Simulation summary

PtPdCd2Ca in #63, in the CaMg2PdPt lattice by r²SCAN+rVV10 -> density of states within about 0.2 eV of the Fermi level 0.331 states/eV per atom
Zn2CuCd in #123, in the AgCuZn2 lattice by HLE17 -> density of states within about 0.2 eV of the Fermi level 0.208 states/eV per atom
Pt2Al in Cmc21 by r²SCAN+rVV10 -> density of states within about 0.2 eV of the Fermi level 0.457 states/eV per atom
Ta2CSe2 in #166 by vdW-DF3-opt2 -> density of states within about 0.2 eV of the Fermi level 0.190 states/eV per atom